First-principles data

Q: What does r2SCAN+U give for AgFeF4 (Pmna, orthorhombic)?
A: The hole effective mass along the b axis is 3.3 mₑ, the m*h,∥c is 3.4 mₑ and the a-axis hole mass mh,a is 12 mₑ.

Task: estimate the DFT (r2SCAN) result for CuAu2F6 (C2/c, monoclinic).
Answer: hole effective mass at 13° from [10−1] 6.1 mₑ, hole effective mass at 20° from [101] 14 mₑ and hole effective mass along the b axis 16 mₑ

Q: What does r2SCAN+rVV10 give for CH8N4O4S (P-1, triclinic)?
A: The hole effective mass at 11° from the b axis is 7.2 mₑ, the valence-band hole effective mass at an angle of 4° to a is 16 mₑ and the valence-band hole effective mass at an angle of 7° to the reciprocal axis c* is 47 mₑ.

Task: estimate the r2SCAN+rVV10 result for K5IBr4 (I4/mmm).
Answer: basal-plane hole effective mass 1.3 mₑ

Q: What does r2SCAN+rVV10 give for Ca5In2As6 (Pbam, orthorhombic)?
A: The m*h,∥c is 0.20 mₑ, the hole effective mass along the b axis is 1.1 mₑ and the a-axis hole mass mh,a is 11 mₑ.

Task: estimate the r2SCAN+U result for Li6MnFe2O6 (C2/m, monoclinic).
Answer: hole effective mass along the b axis 3.2 mₑ

Task: estimate the r2SCAN+rVV10 result for ordered CsSb0.5As0.5 (Imm2, orthorhombic).
Answer: m*h,∥c 1.6 mₑ, a-axis hole mass mh,a 2.0 mₑ and hole effective mass along the b axis 3.2 mₑ

Task: estimate the r2SCAN+rVV10 result for C18H26Cl2N2 (P-1).
Answer: m*h (∥ [1−10]) 1.6 mₑ

Task: estimate the DFT (r2SCAN) result for Ra2AgF6 (Cmce, orthorhombic).
Answer: hole effective mass along the b axis 2.2 mₑ and m*h,∥c 2.3 mₑ

Task: estimate the DFT (r2SCAN) result for Ca2SnS3 (Immm).
Answer: hole effective mass along the b axis 0.12 mₑ, m*h,∥c 1.6 mₑ and a-axis hole mass mh,a 4.4 mₑ

Q: What does DFT (r2SCAN) give for Ra3Sc2UO9 (P-3m1)?
A: The basal-plane hole effective mass is 1.5 mₑ and the m*h,∥c is 2.3 mₑ.

Q: What does r2SCAN+rVV10 give for Tl3VSe2S2 (Fmm2, orthorhombic)?
A: The a-axis hole mass mh,a is 0.41 mₑ, the m*h,∥c is 0.91 mₑ and the hole effective mass along the b axis is 2.5 mₑ.